Calculated properties

## bixbyite In2O3 (Ia-3), Ga on In's site next to Ga on In's site, charge +1, spin 1/2, on the In site with 6 O at a mean 2.18 Å and the In site with 6 O at a mean 2.19 Å, about C1 symmetry, nucleus: In with 6 O at 2.09 to 2.32 Å, 4.85 Å from the atom with the most spin
HSE results
remark: the isotropic part lacks core polarization
¹¹⁵In isotropic hyperfine constant: -28.0 MHz
axial component of the ¹¹⁵In hyperfine tensor, (A∥ − a_iso)/2: 1.22 MHz